Calculated properties

crystal; symmetry; system; theory; remark; formation energy [eV]
GaBPSb; P3m1; neutral Ga self-interstitial, 36 atoms per supercell, pure elements as reference; DFT (LDA); doubtful: it includes the strain energy of another functional's geometry; 2.95
AuSe₆Br₂; P-1; neutral Au self-interstitial, 27 atoms per supercell, pure elements as reference; DFT (LDA); doubtful: it includes the strain energy of another functional's geometry; 0.79
BiRu₂O₆; P-31m; neutral Bi self-interstitial, 27 atoms per supercell, pure elements as reference; DFT-PBEsol; -; 1.60
HgZnS2; R3m; neutral Zn-on-Hg antisite, 28-atom cell, from the pure elements; SevenNet-0 (machine-learned potential); -; -1.45
Al₂Cu₈NiRu; P3m1; neutral Al vacancy (next to 8 Cu), 36 atoms per supercell, pure elements as reference; DFT-r2SCAN; doubtful; 1.48
TaNb4CN4; I4mm; neutral N vacancy (site 3 of 4), 50-atom cell, from the pure elements; PET-MAD-S 1.6 (machine-learned potential); -; 1.58
AlCu₅Ag₆; Amm2; neutral Ag vacancy (next to 6 Ag and 6 Cu), 36 atoms per supercell, pure elements as reference; r2SCAN+D3(BJ); -; 1.07
AlLaCa₂N; P4/mmm; neutral La antisite on the Ca site, 30 atoms per supercell, pure elements as reference; DFT-HSE06; doubtful: it includes the strain energy of another functional's geometry; -0.91
AuRh₂Ba₅; Fmmm; neutral Rh self-interstitial, 32 atoms per supercell, pure elements as reference; DFT-PBEsol; -; 0.66
Al₂Ir₂Mn₂VTa; P-4m2; neutral Al antisite on the Mn site, 32 atoms per supercell, pure elements as reference; DFT-HSE06; doubtful: it includes the strain energy of another functional's geometry; 0.63
GaPdCoTi; I-4m2; neutral Ti antisite on the Pd site, 32 atoms per supercell, pure elements as reference; r2SCAN-L; doubtful: it includes the strain energy of another functional's geometry; 0.81
BiSn₃Cu₂Au₂; P3m1; neutral Sn antisite on the Au site (next to 3 Bi, 2 Cu and 3 Sn), 32 atoms per supercell, pure elements as reference; DFT-HSE06; doubtful: it includes the strain energy of another functional's geometry; 0.96
SnHgS; P-1; neutral Hg antisite on the Sn site, 36 atoms per supercell, pure elements as reference; DFT-r2SCAN; doubtful: it includes the strain energy of another functional's geometry; 0.46
RbGeBr₂I; P2₁/m; neutral I vacancy, 30 atoms per supercell, pure elements as reference; DFT-PBEsol; doubtful: it relaxed to a cell whose proportions differ from the given one's by over 8%; 2.23
SnGe₅SSe₅; Pm; neutral S antisite on the Ge site (site 3 of 5), 24 atoms per supercell, pure elements as reference; DFT-HSE06; doubtful: it includes the strain energy of another functional's geometry; 1.74
Sn₈Si₇C; P1; neutral Sn antisite on the Si site (site 7 of 7), 32 atoms per supercell, pure elements as reference; DFT-HSE06; doubtful: it includes the strain energy of another functional's geometry; 0.31
Cu₂SiTe₄; I-42m; neutral Si vacancy, 35 atoms per supercell, pure elements as reference; DFT-r2SCAN; -; 1.37
Y8Pt3PSe4; R-3m; neutral Pt interstitial, 32-atom cell, from the pure elements; DFT-HSE06; doubtful: it includes the strain energy of another functional's geometry; 0.65
MoW₃N₄; Pmn2₁; neutral N vacancy (next to 1 Mo and 5 W), 32 atoms per supercell, pure elements as reference; DFT-PBEsol; -; 0.12
BaPtIn3; P4/nmm; neutral In interstitial, 30-atom cell, from the pure elements; PET-OMat-S (machine-learned potential); -; 1.08
AlGaSc₂N₄; C2/m; neutral N vacancy (next to 2 Al, 1 Ga and 3 Sc), 32 atoms per supercell, pure elements as reference; DFT-PBEsol; -; 3.62
TaW2S6; Cm; neutral S vacancy (site 4 of 6), 27-atom cell, from the pure elements; r2SCAN+D3(BJ)-ATM; -; 3.50
BeZnSe2; Cm; neutral Se interstitial, 32-atom cell, from the pure elements; DFT-PBEsol; -; 2.40
Cd₂Cs₂SPo₂; C2/m; neutral Cd antisite on the Po site, 28 atoms per supercell, pure elements as reference; DFT-HSE06; doubtful: it includes the strain energy of another functional's geometry; 2.75
MnPbIn₂Cl₆; R-3; neutral In vacancy, 30 atoms per supercell, pure elements as reference; PET-OMat-S (machine-learned potential); -; 1.09
Fe₇Hf₂; C2/m; neutral O interstitial, Hf-rich environment, 36 atoms per supercell; vdW-DF-cx; doubtful: it includes the strain energy of another functional's geometry; -3.41
Sn₄HfS₃Se₇; P3m1; neutral H interstitial, 45 atoms per supercell, pure elements as reference; r2SCAN+D3(BJ); -; 0.91
Zn₂Pd₂Ca; I4/mmm; neutral B interstitial, 30 atoms per supercell, pure elements as reference; DFT-r2SCAN; -; 1.08
HfZrGe2As2; P4mm; neutral Hf vacancy, 24-atom cell, from the pure elements; SevenNet-0 (machine-learned potential); -; 3.52
MgZnO2; Cmmm; neutral Zn-on-Mg antisite (site 2 of 2), 24-atom cell, from the pure elements; PBEsol+D3(BJ); -; 2.88
Al₄Cu₂Co; R-3m; neutral Co antisite on the Cu site, 28 atoms per supercell, pure elements as reference; DFT-PBEsol; -; -0.33
SrIn5; F-43m; neutral Sr-on-In antisite (6-fold site), 24-atom cell, In-rich; DFT-r2SCAN; doubtful; 0.89